crystal & space group & system & functional & remark & result & experiment \\
\hline
ilmenite-type ZnGeO3 & - & Si-for-Ge substitution (Si_Ge), 1 in 8 & PBE & - & lattice constant a 5.015 Å; lattice constant c 14.05 Å; mean distance from the doped site to its 6 nearest neighbours 1.830 Å; change in volume per atom -1.107 % & - \\
hafnium scandium nitride HfSc3N4 & Pm-3m, no. 221 & - & r²SCAN & - & transverse speed of sound in a polycrystal 5.239 km/s; elastic Debye temperature 764.9 K & - \\
Si5C & P-6m2, no. 187 & neutral C-site vacancy (V_C), 36-atom cell & GFN1-xTB (tight binding) & - & density of states within about 0.4 eV of the Fermi level 0.230 states/eV per atom & - \\
GeSe & - & 2D sheet & HSE06 & - & ionization potential 4.84 eV & - \\
alpha-Ti(11-20) & P63/mmc, no. 194 & 5.9 Å film & PET-OMAD-S (machine-learned potential) & - & surface energy 2.01 J/m² & Ti (P63/mmc): mean surface energy 1.7 J/m² \\
ordered Ga0.5Al0.5Sb0.25P0.75 & P3m1, no. 156 & - & PET-OMAD-S (machine-learned potential) & - & energy of formation -0.32 eV per atom & - \\
InSbTe3 & P-1, no. 2 & neutral Sb on the Te site (Sb_Te) (next to 3 In, 2 Sb and 1 Te), 30-atom cell, from the pure elements & PET-MAD-S 1.6 (machine-learned potential) & - & defect formation energy 0.43 eV & - \\
polar orthorhombic HfO2(100) & Pca21, no. 29 & 5.3 Å film & PW91 & - & ionization potential 7.31 eV & - \\
NbW3Te8 & Pm & Sn substituting for Nb, 1 in 4 & LDA & doubtful: it includes the strain energy of another functional's geometry & substitution energy 2.91 eV & - \\
hafnium zirconium titanium nitride HfZr2Ti3N6 & Cm, no. 8 & S-for-N substitution (S_N) (next to 1 Hf, 3 Ti and 2 Zr), 8.33% S & r²SCAN+D3(BJ)-ATM & - & density of states within about 0.4 eV of the Fermi level 0.366 states/eV per atom & - \\
lithium aluminum oxide LiAlO2 & P41212, no. 92 & (001) surface plane, 6.3 Å film & WC & - & ionization potential 6.42 eV & - \\
Zr & Fm-3m & (001) surface, 4.5 Å film & WC & - & work function 4.03 eV & Zr (P63/mmc): work function 3.93 eV (mean of literature values) \\
LiAuAsCl(010) & Pmmn, no. 59 & 9.5 Å film & r²SCAN+SOC & - & work function 4.71 eV & - \\
ordered W1.5Mo1.5BP & Amm2, no. 38 & - & PBEsol & - & density of states within about 0.4 eV of the Fermi level 0.562 states/eV per atom & - \\
Hg4TeSO8 & P2, no. 3 & - & r²SCAN+D3(BJ) & - & mean electron mass 0.34 electron masses & - \\
HfTi2Fe intermetallic & P4/mmm, no. 123 & (110) surface plane, 8.4 Å film & PBE & doubtful: it includes the strain energy of another functional's geometry & surface energy 1.70 J/m² & - \\
Lu2TaNbO8 & P2 & - & r²SCAN & - & mean distance from Lu to its 8 nearest neighbours 2.330 Å & - \\
O3-NaScO2 & - & - & rev-vdW-DF2 & - & computed widest gap near the Fermi level 4.038 eV; computed gap between filled and empty levels 4.038 eV & - \\
InGaAl2O6 & R3 & Sn substituting for Al (site 2 of 2), 1 in 8 & PBE & - & substitution energy 5.59 eV & - \\
ordered Hf0.5Zr0.5Fe2 & P-6m2, no. 187 & neutral Hf-site vacancy (V_Hf), 36-atom cell & PBEsol & - & density of states within about 0.4 eV of the Fermi level 1.032 states/eV per atom; spin polarisation near the Fermi level -5.62 %; net spin moment of the cell 31.98 μB; largest spin moment on one atom 1.694 μB & - \\
ZrTi5N6 & C2/m & (100) surface, 12.8 Å film & LDA & - & computed band gap 0.00 eV & - \\
2H-AlP(10-10) & - & 16.7 Å film & r²SCAN & - & surface energy 0.93 J/m² & - \\
hexagonal Na3Sb(0001) & P63/mmc, no. 194 & 14.2 Å film & RPBE & - & computed smallest direct gap 0.646 eV & bulk Na3Sb (α, P63/mmc): band gap 1.1 eV \\
magnesium cadmium sulfide MgCd2S3 & Pmn21, no. 31 & (100) surface plane, 6.1 Å film & HSE06@PBE & - & computed band gap 3.15 eV & - \\